Computed values

Lu4Pd3 (I4/mmm), (107) surface | r2SCAN meta-GGA | γ_surf: 1.17 J/m^2
Mg3Ni2 (P21/m), (20-1) facet, no spin | r2SCAN meta-GGA | WF: 3.39 eV